Computed values

* Ag5Pt [P4/mmm]: SCAN density of states N(E) averaged over approximately E_F ± 0.2 eV 0.313 states/eV per atom
* SnNi4SiO8 [F-43m], at 8 GPa: PBEsol+SOC net magnetization 0.57 Bohr magnetons per atom